First-principles data

SrCaTi2O6 (P4/mmm) / r2SCAN / cell volume per atom: 11.7 Å^3/atom
GaAl3N4 (Cm), -2.25% biaxial strain parallel to (001) / PW91 / hole conductivity effective mass (directional harmonic mean): 0.677 m_0